Computed values

We ran DFT-PBE on Sn2Ge2SeTe3 in Cm (-1.5% uniaxial strain along [001]) (remark: doubtful: the gap is so narrow that the bands may be inverted) and found that its effective mass of electrons is 0.33 m0. When Ruddlesden–Popper Ti3La2Na2O10 is calculated with DFT (LDA) (remark: doubtful: it includes the strain energy of another functional's geometry), the ΔHf is -3.33 eV/atom. When Nb2NPO in P2/m is calculated with PET-OMAD-S (machine-learned potential), the lowest optical phonon frequency at Γ (imaginary shown as negative) is -60.23 cm-1. When V2Co in Fm-3m is calculated with DFT-PBE, the V/N is 14.3 Å^3/atom. When ordered CoGe0.25Si0.75 in P21 is calculated with AM05, the density of states N(E) averaged over approximately EF ± 0.4 eV is 0.396 states/eV per atom. When Pt3Co5Ni2 in P3m1 is calculated with DFT-r2SCAN, the density of states N(E) averaged over approximately EF ± 0.2 eV is 0.735 states/eV per atom, the spin polarization ratio near the Fermi energy is -53.05 % and the highest spin moment of any atom is 2.071 μ_B. When AlGaIn2O6 in R3 is calculated with PBE0@PBE, the calculated band gap Eg is 4.24 eV. We ran DFT-r2SCAN on In2AlScO6 in R3 (-1.2% biaxial strain in the (10-10) plane) and found that its effective mass of electrons is 0.35 m0. When Ba2ZrTiO6 in P4/mmm (+3% uniaxial strain along [001]) is calculated with DFT-r2SCAN, the avg. transverse strain εT is -0.663 %. We ran DFT-PBE on ordered Hf0.8Zr0.2C in I4/mmm (-0.75% biaxial strain in the (001) plane) and found that its V/N is 12.5 Å^3/atom. When NiCoVSi3 in R3m (+1.2% uniaxial strain along [0001]) is calculated with PET-OMat-S (machine-learned potential), the V/N is 13.3 Å^3/atom. We ran DFT (LDA) on ordered W0.5Mo0.5O3 in P4mm (remark: without LO-TO splitting) and found that its highest optical phonon frequency at Γ is 1040 cm-1.